Computed values

trigonal Sr3PuRe2N8 in P-3m1, #164
functional: r²SCAN
separation of the two highest valence bands in the VBM spin channel: 0.07 eV

rhombohedral Hg2NiTeO6 in R-3, #148
functional: r2SCAN+U
separation of the two highest valence bands in the VBM spin channel: 0.00 eV

tetragonal Fr3Mn2Br7 in I4/mmm, #139
functional: r2SCAN+U+rVV10
separation of the two highest valence bands in the VBM spin channel: 0.00 eV

triple perovskite Ba3NiNb2O9
functional: r2SCAN+U
separation of the two highest valence bands in the VBM spin channel: 0.01 eV